Zr3Ti4N7 [C2/m] | PBE (remark: doubtful: it includes the strain energy of another functional's geometry) | formation energy per atom: -1.90 eV/atom
Rb4SnPtBr12 [P-3m1] | PBEsol | formation energy per atom: -1.24 eV/atom